Simulation summary

loss of one Cl atom from adsorbed SiCl2I to the surface, forming SiClI* and Cl*, on Si-terminated Mo5Si3(110) by rev-vdW-DF2 (remark: further bonds break past the saddle) => TS Cl···Si distance (bond cleavage) 3.05 angstrom, TS imaginary mode frequency with a frozen slab (absolute value) 55 cm-1, net atomic Bader charges summed over the adsorbate in the transition state -0.76 e, ZPE difference between transition state and initial state -0.01 eV